DFT results

[r²SCAN] LiSrYS3 (C2/m): shortest Li–S bond length = 2.49 Å, shortest Y–S bond length = 2.71 Å, shortest Sr–S bond length = 2.96 Å